DFT results

According to r2SCAN+rVV10//rev-vdW-DF2, the reaction Al(CH3)3Br* + TaBr4* → Al(CH3)2Br* + Ta(CH3)Br4* on Al-terminated Al3Ta(110) (remark: the same calculation in rev-vdW-DF2 missed its lab check; only an estimate, as no saddle converged; further bonds break past the saddle) has a ΔE‡ from the separately adsorbed reactants of 1.88 eV.
According to rev-vdW-DF2, the Langmuir–Hinshelwood step CH* + O* → C* + OH* on Rh(211) (remark: this method missed its lab check) has a ΔE‡ from the separately adsorbed reactants of 1.02 eV.
According to RPBE//rev-vdW-DF2, the conversion of Ta(NH)F₅* + H* to Ta(NH)F₄* + HF* on the N termination of ε-TaN(101̄1) (remark: freeing the products takes more than this barrier; the barrier may be far too high, as the path may not begin at the reactant's lowest pose; only an estimate, as no saddle converged; a reactant or product has no intact minimum) has a ΔE‡ from the separately adsorbed reactants of 1.38 eV.
At the optB88-vdW//rev-vdW-DF2 level, the reaction dmpd* + O* → CH3C(CH)CHC(CH2)CH3* + OH* on Ru(10-15) (dmpd: 2,4-dimethylpentadienyl) (remark: the same calculation in rev-vdW-DF2 missed its lab check) shows a ΔE‡ from the separately adsorbed reactants of 1.93 eV.
According to RPBE//rev-vdW-DF2, the reaction Co(EtCp)* + O* → Co(cyclo[C(CHCH3)CHCHCHCH])* + OH* on Co(0001) (remark: the top lies below the separated reactants or products) has a ΔE‡ from the separately adsorbed reactants of 1.03 eV.
At the RPBE//rev-vdW-DF2 level, the reaction Cu(dmap)* + H* → Cu* + Hdmap* on Cu(111) (Hdmap: 1-dimethylamino-2-propanol, dmap: 1-dimethylamino-2-propoxide) (remark: the saddle is only one stage's, and another may be higher; DFT didn't follow the whole path) shows a ΔE‡ from the separately adsorbed reactants of 0.57 eV.
At the r2SCAN+rVV10//rev-vdW-DF2 level, the reaction of adsorbed TiCl with adsorbed H to give adsorbed Ti and adsorbed HCl on the Al-terminated (110) surface of Al₃Ti (remark: the same calculation in rev-vdW-DF2 missed its lab check; a lower minimum lies just before the saddle) shows a ΔE‡ from the separately adsorbed reactants of 2.44 eV.
At the RPBE//rev-vdW-DF2 level, the CH₃C(CH₂)CH₃ + O → CH₃C(CH₂)CH₂ + OH reaction with all species adsorbed on W(110) shows a ΔE‡ from the separately adsorbed reactants of 1.44 eV.
At the r2SCAN+rVV10//rev-vdW-DF2 level, MoBr* + H* → Mo* + HBr* on the silicon-terminated (112) surface of tetragonal MoSi₂ (remark: the same calculation in rev-vdW-DF2 missed its lab check) shows a ΔE‡ from the separately adsorbed reactants of 2.82 eV.
At the r2SCAN+rVV10//rev-vdW-DF2 level, the CHCHCHCHC + O → CHCCHCHC + OH reaction with all species adsorbed on Ni(111) (remark: the same calculation in rev-vdW-DF2 missed its lab check; a much lower path may exist) shows a ΔE‡ from the separately adsorbed reactants of 1.71 eV.
At the r2SCAN+rVV10//rev-vdW-DF2 level, the C₂H₅ + O → CH₃CH + OH reaction with all species adsorbed on Mo(111) (remark: the same calculation in rev-vdW-DF2 missed its lab check) shows a ΔE‡ from the separately adsorbed reactants of 1.25 eV.
At the rev-vdW-DF2 level, the surface reaction Ir(CH₂CHCHCH₂)(ads) + O(ads) → Ir(ads) + CH₂CHCH(CH₂)O(ads) on Ir(111) (remark: this method missed its lab check; the saddle is only one stage's, and another may be higher; a much lower path may exist; DFT didn't follow the whole path) shows a ΔE‡ from the separately adsorbed reactants of 1.93 eV.
According to optB88-vdW//rev-vdW-DF2, the reaction Al(CH3CH(CH2)CH3)3Br* + TiBr3* → Al(CH3CH(CH2)CH3)2Br* + Ti(CH3CH(CH2)CH3)Br3* on Al-terminated γ-TiAl(110) (remark: the same calculation in rev-vdW-DF2 missed its lab check) has a ΔE‡ from the separately adsorbed reactants of 0.71 eV.
According to optB88-vdW//rev-vdW-DF2, the surface reaction H₂* + Br* → HBr* + H* on the Si-terminated TaSi₂(101̄2) surface (remark: the same calculation in rev-vdW-DF2 missed its lab check; a lower path, on which other bonds change too, may exist) has a ΔE‡ from the separately adsorbed reactants of 1.27 eV.
At the optB88-vdW//rev-vdW-DF2 level, the surface step TiI₄* + SiI₃* → TiI₃* + SiI₄* on the silicon-terminated (111) face of C54 TiSi₂ (remark: the same calculation in rev-vdW-DF2 missed its lab check; close to its periodic image, so may depend on the cell's size) shows a ΔE‡ from the separately adsorbed reactants of 0.72 eV.
According to optB88-vdW//rev-vdW-DF2, the reaction MoCl* + H* → Mo* + HCl* on Mo/N-terminated β-Mo2N(001) (remark: the same calculation in rev-vdW-DF2 missed its lab check) has a ΔE‡ from the separately adsorbed reactants of 2.84 eV.